{"compound": "ZrNbAs", "space_group": "I4/mmm", "system": "-0.8% biaxial strain in the (001) plane", "method": "PBEsol", "volume [Å³ per atom]": 17.8}